First-principles data

ScNiAl2 (Cmcm) was studied in DFT-r2SCAN, where its bare conduction-electron plasma energy Ep equals 4.06 eV, its smallest principal Drude plasma energy ħω_p equals 3.16 eV, its first (lowest) plasmon energy equals 15.60 eV, its negative of the ratio of the real to the imaginary part of the permittivity at 633 nm equals 0.12, its fraction of incident sunlight absorbed by an opaque specimen equals 43 % and its T_lum (film thickness 10 nm) equals 25 %.